Calculated properties

Task: estimate the r²SCAN result for Ca6Cu2Au (Immm).
Answer: first-neighbor distance r(Cu–Cu) 2.38 Å, distance between the nearest calcium and copper atoms 2.95 Å and distance between the nearest calcium and gold atoms 3.17 Å